Calculated properties

Q: What does r²SCAN+rVV10 give for V2PdS2Se4 [C2/m, monoclinic]?
A: The N(E) within ~0.2 eV of E_F is 0.261 states/eV per atom.

Task: estimate the DFT (PBEsol) result for the epsilon-InAu3(001) surface (20.5 Å thick).
Answer: N(E) within ~0.2 eV of E_F 0.295 states/eV per atom

Q: What does r²SCAN+rVV10 give for WNbS4 [Cm, monoclinic]?
A: The N(E) within ~0.2 eV of E_F is 0.410 states/eV per atom.

Task: estimate the hybrid DFT (HSE06) result for the VHf2CN2(11-20) surface [P3m1, trigonal] (6.3 Å thick).
Answer: N(E) within ~0.2 eV of E_F 0.309 states/eV per atom

Task: estimate the HSEsol result for VTiC2 [P6_3/mmc, hexagonal].
Answer: N(E) within ~0.2 eV of E_F 0.502 states/eV per atom

Task: estimate the r²SCAN+SOC result for the Heusler AlPd2Sc(110) surface (6.7 Å thick).
Answer: N(E) within ~0.2 eV of E_F 0.633 states/eV per atom

Q: What does HSE03 give for a slab cut parallel to the (110) plane of AuMgBa2 (film thickness ~8 Å, plane indexed on the ordered lattice)?
A: The N(E) within ~0.2 eV of E_F is 1.016 states/eV per atom.

Task: estimate the hybrid DFT (HSE06) result for the InPd2Sr(11-20) surface [R-3m, rhombohedral] (11.5 Å thick).
Answer: N(E) within ~0.2 eV of E_F 0.443 states/eV per atom

Q: What does hybrid DFT (HSE06) give for a slab cut parallel to the (100) plane of RhIr2Fe (~8 Å thick ({110} of the parent tetragonal lattice), outermost Fe replaced by Co)?
A: The N(E) within ~0.2 eV of E_F is 0.524 states/eV per atom, the spin polarization ratio near the Fermi energy is -9.65 % and the largest local magnetic moment (spin contribution) is 3.598 μB.

Q: What does DFT (LDA) give for Pu2Ni2In [P4/mbm] (remark: not the ground state)?
A: The N(E) within ~0.2 eV of E_F is 3.414 states/eV per atom, the spin polarization ratio near the Fermi energy is 82.61 % and the largest local magnetic moment (spin contribution) is 4.915 μB.

Task: estimate the optPBE-vdW result for the AlNiTi2(100) surface [I4/mmm, tetragonal] (4.1 Å thick).
Answer: N(E) within ~0.2 eV of E_F 1.082 states/eV per atom

Q: What does DFT (PBEsol) give for the Zr3Hf2C2N3(110) surface [I4/mmm, tetragonal] (6.9 Å thick)?
A: The N(E) within ~0.2 eV of E_F is 0.230 states/eV per atom.

Task: estimate the rVV10 result for the CuUPO(100) surface [P4/nmm, tetragonal] (5.6 Å thick).
Answer: N(E) within ~0.2 eV of E_F 0.688 states/eV per atom, spin polarization ratio near the Fermi energy 68.49 % and largest local magnetic moment (spin contribution) 1.804 μB

Task: estimate the hybrid DFT (HSE06) result for the Al3ZnY4(110) surface [P4/mmm, tetragonal] (12.4 Å thick).
Answer: N(E) within ~0.2 eV of E_F 0.447 states/eV per atom

Q: What does DFT (r2SCAN) give for the (010) surface of Sc2CuGa2 [C2/m] (4.1 Å film)?
A: The N(E) within ~0.2 eV of E_F is 0.883 states/eV per atom.

Task: estimate the DFT (PBEsol) result for the Cu5Pt4(100) surface [I4/mmm, tetragonal] (7.9 Å thick) (remark: doubtful).
Answer: N(E) within ~0.2 eV of E_F 0.786 states/eV per atom

Task: estimate the DFT (LDA) result for the PdCoY4(001) surface [C2/c, monoclinic] (5.1 Å thick).
Answer: N(E) within ~0.2 eV of E_F 0.935 states/eV per atom

Task: estimate the WC result for Al4Ni2Co [C2/m, monoclinic].
Answer: N(E) within ~0.2 eV of E_F 0.360 states/eV per atom

Task: estimate the r²SCAN+SOC result for the (100) surface of MoIr8 [I4/mmm] (16.3 Å film).
Answer: N(E) within ~0.2 eV of E_F 0.891 states/eV per atom

Q: What does MS-PBEl give for the Ba4AsP(101) surface [P4/mmm, tetragonal] (17.6 Å thick)?
A: The N(E) within ~0.2 eV of E_F is 0.572 states/eV per atom.

Q: What does DFT (PBEsol) give for the Cu2AgNi(11-20) surface [R3m, rhombohedral] (3.9 Å thick)?
A: The N(E) within ~0.2 eV of E_F is 0.665 states/eV per atom, the spin polarization ratio near the Fermi energy is -41.77 % and the largest local magnetic moment (spin contribution) is 0.595 μB.

Q: What does DFT (PBEsol) give for the AlFe3Ge(10-11) surface [R-3m, rhombohedral] (4.2 Å thick)?
A: The N(E) within ~0.2 eV of E_F is 1.020 states/eV per atom, the spin polarization ratio near the Fermi energy is -40.93 % and the largest local magnetic moment (spin contribution) is 2.067 μB.

Task: estimate the hybrid DFT (HSE06) result for the (100) surface of Ag8In [I4/mmm] (17.3 Å film) (remark: doubtful).
Answer: N(E) within ~0.2 eV of E_F 0.226 states/eV per atom

Task: estimate the DFT (r2SCAN) result for CuPd6Fe2 [Fmmm, orthorhombic].
Answer: N(E) within ~0.2 eV of E_F 0.533 states/eV per atom, spin polarization ratio near the Fermi energy -55.40 % and largest local magnetic moment (spin contribution) 3.531 μB